At the rev-vdW-DF2 level, monoclinic HfSn₂PtTe₈ in P2/m (remark: doubtful: it relaxed to a cell whose proportions differ from the given one's by over 8%) shows an average DOS within approximately ±0.4 eV of the Fermi level of 0.528 states/eV per atom. According to HSE06, Cu2SiSe3 in P21/c (-0.75% biaxial strain in the (001) plane) (remark: doubtful: the k-points may have missed a band edge, or a crossing of bands) has a theoretical band-gap energy of 1.98 eV. At the LAK level, Pt4NiCu5 in P4/mmm (+1% biaxial strain in the (001) plane) shows a theoretical band-gap energy of 0.00 eV. At the r2SCAN level, Mo5Ge in Cmmm shows a ρ_calc of 9.931 g/cc, an avg. NN distance rNN of 2.699 Å, an a-axis lattice constant of 4.332 Å, a unit cell dimension b of 13.24 Å, a lattice constant c of 3.221 Å and an average first-shell bond length around the Mo site of 2.874 Å. At the LDA level, monoclinic Ba₂Sc₂O₅ in C2/m (lattice fixed to that of Sr₂Sc₂O₅) shows a theoretical band-gap energy of 3.10 eV. At the r2SCAN+D3(BJ) level, triclinic C₁₂H₄F₄Cl₂O₂ in P1̄ (at 1 GPa) shows a volume of 11.5 A^3/atom. At the PBEsol level, hexagonal SiGe in P6̄m2 ((101̄0) plane strained biaxially by +0.75%) shows a min. optical phonon freq. at Γ (imag. as negative) of 60.76 cm⁻¹. At the HSE06 level, Hg2BeSeTe2 in P3m1 shows a theoretical band-gap energy of 0.50 eV.